Calculated properties

crystal, case, theory, remark, Si···O separation of the attacked centre and the leaving atom [angstrom], separation between the Si under attack and the incoming molecule's O [angstrom], distance between the O of the molecule and the transferred H [angstrom], distance d(O–H) between the leaving and transferred atoms [angstrom]
"amorphous SiO2 of ordinary density, built by bond switching", "reaction Si-O + H2O → Si-OH + H-O of one molecule with one Si-O bond, at one 1.64 Å bond picked for a low product, with the attacked Si bonded to 4 O, and the leaving O to 2 Si at an angle of 143° to the bond, in the product", r2SCAN+rVV10, the glass is a bond-switching model, 3.43, 1.61, 3.26, 0.97